Computed values

r²SCAN+U run on FeO in No. 15 finished: ρ = 5.79 g cm⁻³, energy relative to competing phases = 10 meV atom⁻¹ [experiment: FeO (wüstite, NaCl type, Fm-3m): density 5.7 g/cm³ (iron-deficient Fe1-xO)]
r2SCAN run on BaAs₈ in No. 2 finished: ρ = 5.05 g cm⁻³, energy relative to competing phases = 2 meV atom⁻¹, atomization energy per atom = 3.14 eV/atom
r2SCAN run on Cu₅Ti in No. 216, (111) slab finished: surface energy = 1.73 J/m^2
r²SCANh run on Mn₂HgCuO₆ in No. 12 finished: mean atomic volume = 14.3 Å³/atom
vdW-DF-cx run on 1T-NbTe₂ in No. 164 finished: ρ = 7.51 g cm⁻³, energy relative to competing phases = 44 meV atom⁻¹, DOS(E_F) = 0.71 per eV per atom [experiment: NbTe2 (hexagonal): density 7.62 g/cm³]
r²SCAN+U run on CuMg2O3 in Immm finished: net magnetization = 0.00 Bohr magnetons per atom
phonons alone in r²SCAN, at 300 K run on NaCl-type TmP finished: electron mean free path λ at 300 K (r2SCAN, with any SOC correction) = 29.5 nm, resistivity due to electron-phonon scattering at 300 K = 28.12 μΩ cm
r²SCAN+rVV10 run on Zn₂CaAs₂ in No. 164 finished: largest eigenvalue of κ_lat (r2SCAN, phonon BTE, T = 300 K) = 5.97 W/m·K
r2SCAN run on Ba₂Si in No. 62, (100) slab finished: surface energy = 0.52 J/m^2
r²SCAN, harmonic run on Rh5Ge3 in Pbam finished: min. optical phonon freq. at Γ (DFT-r2SCAN, neg. if imag.) = 24 1/cm, highest Γ-point phonon frequency without LO-TO splitting (r2SCAN) = 289 1/cm, DFT (r2SCAN) frequency of the lowest-lying period-doubling lattice mode (imaginary taken as negative) = 27 1/cm, r²SCAN minimum phonon frequency (negative if imaginary, otherwise set to 0) = -32 1/cm, maximum phonon energy ħω_max (r²SCAN) = 292 1/cm
r²SCAN, with independent particles run on Ga₃Mg₅Cs₂ in No. 139 finished: extinction coefficient k of the film at 365 nm = 3.20, n (film, λ = 365 nm) = 1.38
r2SCAN run on Ni₂Y₆Li in No. 71 finished: bandwidth of hyperbolic dispersion = 0.00 eV, C*_ab = 3, color coordinate L* = 79, a* (redness/greenness) = 2, CIELAB b* = 2, minimum plasma frequency over polarization directions = 1.28 eV